Simulation summary

| crystal | symmetry | system | method | remark | result |
|---|---|---|---|---|---|
| neutral complex [RuO$_{2}$F(OH)(H$_{2}$O)] in water | - | trigonal bipyramidal, triplet | ωB97M-V/SMD//B3LYP-D4 with no outer waters | - | Wiberg bond index (WBI) between Ru and F 0.45; Ru–O(oxo) Wiberg bond order 1.50; ruthenium–hydroxo Wiberg bond order (WBO) 0.70; Ru–OH₂ bond order (Wiberg) 0.29 |
| hydrogen-passivated silicon (110) surface outside the reaction site | - | reaction GeH3* + H* → GeH2* + H2(g) (elimination from an adsorbed fragment; the group's H leaves with the other site's H) at two bonded surface atoms (Ge-GeH3 and Ge-H), lateral cell area of 1.25 nm² | transition-state theory on r2SCAN+rVV10 | not checked against measurements; may be too high, as the path was followed without spin | decadic logarithm of the kinetic constant for passing over the barrier, k in s⁻¹, at 400 °C -1.5; decadic logarithm of the kinetic constant for passing over the barrier, k in s⁻¹, at 600 °C 1.8; decadic logarithm of the kinetic constant for passing over the barrier, k in s⁻¹, at 800 °C 4.0; decadic logarithm of the kinetic constant for passing over the barrier, k in s⁻¹, at 1000 °C 5.4 |
| Ge | Fd$\bar{3}$m | uniaxial deformation normal to the (110) planes, Poisson effect suppressed | HSE06 on r2SCAN geometries | not checked against measurements | theoretical strength in uniaxial strain estimated at the r2SCAN peak-stress strain 15.8 GPa |
| amorphous HfO$_{2}$ surface with an OH density of 6.7 nm⁻² | - | reaction MoO2Cl2 → MoO2Cl* + Cl* at a full inhibitor layer of trimethoxy(propyl)silane (bound by Si(nPr)(OMe)3 + H* → SiC5H13O2* + CH4O; 2.5 per nm²), less one molecule per cell,, lateral cell area 1.19 nm², under 10 Pa of gas | transition-state theory on HSE06-D3(BJ)//r2SCAN+rVV10 | not checked against measurements; from a constrained structure, not a true saddle; one patch of a glass that a learned potential made; the product can fall back, so it assumes a further step that takes 1 s; with estimated vibrations | common logarithm of the net per-site reaction rate in s⁻¹ at 250 °C, competition from other reactions ignored -1.5; common logarithm of the net per-site reaction rate in s⁻¹ at 400 °C, competition from other reactions ignored -2.1; common logarithm of the net per-site reaction rate in s⁻¹ at 550 °C, competition from other reactions ignored -4.1 |
| single N$_{2}$ molecule on a free-standing h-BN monolayer with a pore formed by removing one six-membered ring and passivating each of the 6 edge atoms with one H | - | - | HSE06-D3(BJ) on r2SCAN+rVV10 geometries | r2SCAN+rVV10 missed its lab check on the few such cases measured; partly strain, at r2SCAN+rVV10's lattice constant | energy of the penetration transition state with respect to the free gas 1.63 eV; translocation barrier measured from the physisorption minimum 1.73 eV |
| O vacancy near the amorphous Al$_{2}$O$_{3}$/amorphous InGa$_{3}$Zn$_{2}$O$_{8}$ interface | - | within a-Al$_{2}$O$_{3}$, 4.0 Å beyond interface 2, first shell of 3 Al | HSE06 | one site in one model; shallow levels aren't counted; the defect moves or rebonds away from this site; a lower structure may be missing | lowest-formation-energy charge state across the whole amorphous InGa$_{3}$Zn$_{2}$O$_{8}$ band gap 2 e |
| gaseous MoCl4 | - | name: molybdenum tetrachloride | ωB97M-V//ωB97X-D3(BJ) | - | lowest-energy spin multiplicity 3 |
| bare TiN(100) | - | butylamine adsorbed, 1.16 nm² cell, gas at 10 Pa | transition-state theory on optB88-vdW//r2SCAN+rVV10 | not checked against measurements | log10 θ$_{eq}$ of the intact molecule at 250 °C, neglecting reactions -1.7 |